We ran r²SCAN on an O atom (bonded to 1 In, 1 Ga and 1 Zn at 1.87 to 2.04 Å) in amorphous InGaZnO4 of low density (5.24 g/cm³) (defect-free, quenched sample 8) (remark: such values missed their lab check; a learned potential made the glass) and found that its C_Q(¹⁷O) is 5.07 MHz and its electric-field-gradient (EFG) asymmetry η is 0.65.